{"compound": "trigonal W2Mo2SeTe7", "space_group": "P3m1", "system": "uniaxial [1-100] strain of -1%", "method": "r2SCANh", "calculated Eg [eV]": 0.98}
{"compound": "cubic CaBi2O4", "space_group": "Fd-3m", "method": "r²SCAN", "atomic volume [Å³ per atom]": 17.6}
{"compound": "orthorhombic Hf3Pd4Si4", "space_group": "Immm", "method": "r2SCAN+rVV10", "atomic volume [Å³ per atom]": 15.7}
{"compound": "rhombohedral LiLa2FeO6", "space_group": "R-3", "system": "uniaxial [0001] strain of +1.5%", "method": "HISS", "remark": "not the ground state", "magnetic moment [μ_B/atom]": 0.30}
{"compound": "MnTaNb", "space_group": "P3m1", "method": "WC", "near-Fermi-level density of states (DOS, window half-width ≈ 0.2 eV) [states/eV per atom]": 0.734, "average Fermi velocity [10⁵ m/s]": 4.467}
{"compound": "ullmannite-type IrBiSe", "system": "uniaxial [111] strain of -0.8%", "method": "GGA-PBEsol", "atomic volume [Å³ per atom]": 20.8}
{"compound": "orthorhombic Sc2ZrNiCu2Ga3", "space_group": "Imm2", "method": "r²SCAN", "formation energy per atom [eV atom⁻¹]": -0.58}
{"compound": "PbBPO5", "space_group": "P3121", "system": "at 6 GPa", "method": "HSE", "calculated minimum direct band gap [eV]": 6.319}
{"compound": "tetragonal Co8Ag", "space_group": "I4/mmm", "system": "at the lattice parameters of Ir8Ag", "method": "r²SCAN", "magnetic moment [μ_B/atom]": 1.76}
{"compound": "MgY2Ni9", "space_group": "R3m", "method": "GGA-PBEsol", "lowest optical-branch frequency at the BZ center (negative for an imaginary mode) [1/cm]": 103.5}
{"compound": "trigonal Mo2IrO6", "space_group": "P-3m1", "system": "at a pressure of 2.5 GPa", "method": "DFT-LDA", "remark": "not the ground state", "near-Fermi-level density of states (DOS, window half-width ≈ 0.2 eV) [states/eV per atom]": 0.441, "near-EF spin polarization [%]": -47.96, "largest atomic spin magnetic moment [μ_B]": 1.559}
{"compound": "orthorhombic Zr2TiRh3", "space_group": "Immm", "method": "GGA-PBEsol", "formation energy per atom [eV atom⁻¹]": -0.81}